First-principles data

DFT (PBE) run on Cs₂BrI (P4/mmm, No. 123) finished: wavenumber of the lowest-lying optical phonon at the Brillouin zone centre (negative if imaginary) = 29.53 1/cm, ε∞ (isotropic average) = 3.087
PET-OMat-S (machine-learned potential) run on AlBNP (P3m1, No. 156), under biaxial strain of +2% in the (0001) plane finished: wavenumber of the lowest-lying optical phonon at the Brillouin zone centre (negative if imaginary) = 171.1 1/cm
DFT (PBEsol) run on Cd₃ZnSe₄ (Pm, No. 6), at a pressure of 4 GPa finished: wavenumber of the lowest-lying optical phonon at the Brillouin zone centre (negative if imaginary) = 19.17 1/cm
DFT (PBEsol) run on orthorhombic zinc germanium dinitride (Pna2₁, No. 33) finished: wavenumber of the lowest-lying optical phonon at the Brillouin zone centre (negative if imaginary) = 125.7 1/cm, ε∞ (isotropic average) = 6.013, directionally averaged long-wavelength refractive index = 2.452; vs experimental value: ZnGeN2 (Pna21): refractive index 2.34 (film, at 632.8 nm, in the basal plane, TM guided mode, assumed to be n_y)
MACE-MPA-0 (machine-learned potential) run on dipalladium silicide (I4/mmm, No. 139) (remark: doubtful) finished: wavenumber of the lowest-lying optical phonon at the Brillouin zone centre (negative if imaginary) = 174.4 1/cm
GFN1-xTB (tight binding) run on InGaN₂ (P3m1, No. 156), +2% biaxial (0001) strain at constant perpendicular cell length finished: wavenumber of the lowest-lying optical phonon at the Brillouin zone centre (negative if imaginary) = 79.78 1/cm
GFN1-xTB (tight binding) run on SnSi₃ (Fmm2, No. 42) finished: wavenumber of the lowest-lying optical phonon at the Brillouin zone centre (negative if imaginary) = 74.61 1/cm
MACE-MPA-0 (machine-learned potential) run on CrIr3 (Pm-3m) finished: wavenumber of the lowest-lying optical phonon at the Brillouin zone centre (negative if imaginary) = 115.7 1/cm
EAM (force field) run on PtCuTi (F-43m) finished: wavenumber of the lowest-lying optical phonon at the Brillouin zone centre (negative if imaginary) = 161.3 1/cm
DFT-LDA run on RbPbIClBr (Pmmm) finished: wavenumber of the lowest-lying optical phonon at the Brillouin zone centre (negative if imaginary) = -58.25 1/cm
PET-MAD-S 1.6 (machine-learned potential) run on InPS2 (P-6m2) finished: wavenumber of the lowest-lying optical phonon at the Brillouin zone centre (negative if imaginary) = -33.15 1/cm
PET-OMat-S (machine-learned potential) run on Sn₃Ge₈C (Pm, No. 6) finished: wavenumber of the lowest-lying optical phonon at the Brillouin zone centre (negative if imaginary) = 28.72 1/cm
EAM (force field) run on FeCo2Ni4Au (Pmm2) finished: wavenumber of the lowest-lying optical phonon at the Brillouin zone centre (negative if imaginary) = 106.2 1/cm
GFN1-xTB (tight binding) run on Ti3VWC5 (R3m) finished: wavenumber of the lowest-lying optical phonon at the Brillouin zone centre (negative if imaginary) = 102.5 1/cm
DFT (PBE) run on bct carbon (I4/mmm, No. 139) finished: wavenumber of the lowest-lying optical phonon at the Brillouin zone centre (negative if imaginary) = 758.8 1/cm
PW91 run on GaAlSbBi (P3m1, No. 156) finished: wavenumber of the lowest-lying optical phonon at the Brillouin zone centre (negative if imaginary) = 34.80 1/cm
DFT (PBEsol) run on cadmium(II) bromide, isolated sheet, lattice fixed to that of CdCl₂ finished: wavenumber of the lowest-lying optical phonon at the Brillouin zone centre (negative if imaginary) = 76.24 1/cm
r2SCAN+D3(BJ)-ATM run on tungsten disulphide (P6₃/mmc, No. 194), under biaxial strain of +2% in the (0001) plane finished: wavenumber of the lowest-lying optical phonon at the Brillouin zone centre (negative if imaginary) = 23.11 1/cm
PBE+D3 run on zinc-blende gallium(III) phosphide (F4̄3m, No. 216), -1% [110] uniaxial strain finished: wavenumber of the lowest-lying optical phonon at the Brillouin zone centre (negative if imaginary) = 351.4 1/cm
DFT (PBEsol) run on ScVMo2 (P2/m), -1.5% biaxial strain in the (010) plane finished: wavenumber of the lowest-lying optical phonon at the Brillouin zone centre (negative if imaginary) = 130.5 1/cm
MACE-MPA-0 (machine-learned potential) run on Ba₃Zr₂TiO₉ (P4/mmm, No. 123) finished: wavenumber of the lowest-lying optical phonon at the Brillouin zone centre (negative if imaginary) = -316.1 1/cm
DFT (PBEsol) run on hexagonal close-packed tantalum metal finished: wavenumber of the lowest-lying optical phonon at the Brillouin zone centre (negative if imaginary) = -66.31 1/cm
PET-MAD-S 1.6 (machine-learned potential) run on Cs2Cd2Sb2SeS5 (Cm) finished: wavenumber of the lowest-lying optical phonon at the Brillouin zone centre (negative if imaginary) = -109.0 1/cm
MACE-MPA-0 (machine-learned potential) run on HgSb₃ (Pm3̄m, No. 221) finished: wavenumber of the lowest-lying optical phonon at the Brillouin zone centre (negative if imaginary) = -73.27 1/cm
SevenNet-l3i5 (machine-learned potential) run on PdFe₅ (P6̄m2, No. 187) finished: wavenumber of the lowest-lying optical phonon at the Brillouin zone centre (negative if imaginary) = 43.53 1/cm
MACE-MPA-0 (machine-learned potential) run on Zn₄HfSnO₈ (P2/m, No. 10) finished: wavenumber of the lowest-lying optical phonon at the Brillouin zone centre (negative if imaginary) = 47.83 1/cm
MACE-MPA-0+D3(BJ) (machine-learned potential) run on LuYAl₂O₆ (Imm2, No. 44) finished: wavenumber of the lowest-lying optical phonon at the Brillouin zone centre (negative if imaginary) = 73.74 1/cm
DFT (PBEsol) run on w-BN (P63mc), +1% uniaxial strain along [0001] finished: wavenumber of the lowest-lying optical phonon at the Brillouin zone centre (negative if imaginary) = 467.1 1/cm, ε∞ (isotropic average) = 4.660; vs experimental value: unstrained BN (zincblende, F-43m): electronic permittivity 4.46 (300 K)
EAM (force field) run on WMoAl₁₀ (P312, No. 149) finished: wavenumber of the lowest-lying optical phonon at the Brillouin zone centre (negative if imaginary) = 46.42 1/cm
DFT (PBE) run on VCo₂Ge (Fm3̄m, No. 225) finished: wavenumber of the lowest-lying optical phonon at the Brillouin zone centre (negative if imaginary) = 217.5 1/cm
CHGNet 0.3.0 (machine-learned potential) run on Ca₂VGeO₆ (P4/mmm, No. 123) finished: wavenumber of the lowest-lying optical phonon at the Brillouin zone centre (negative if imaginary) = -53.78 1/cm
SevenNet-0 (machine-learned potential) run on antifluorite Rb2Te (Fm-3m) finished: wavenumber of the lowest-lying optical phonon at the Brillouin zone centre (negative if imaginary) = 50.83 1/cm